Calculated properties

compound & case & functional & density of electronic states g(E) within roughly 0.2 eV on either side of the Fermi level [states/eV per atom] \\
\hline
heazlewoodite-type Ni3Se2 & (10-10) surface, t_film = 8.6 Å & r2SCAN+rVV10 & 0.594 \\